Calculated properties

Crystal & Symmetry & Case & Functional & Remark & Result \\
\hline
Ge2SSe & #166 & at 0.5 GPa & PBE & without LO-TO splitting & top optical phonon 192 cm-1 \\
YScAl2O6 & P-3m1 & +1% biaxial strain in the (10-10) plane & PET-OMat-S (machine-learned potential) & - & energy relative to the unstrained cell 2.016 meV/atom; mean in-plane stress, positive in tension 2.829 GPa \\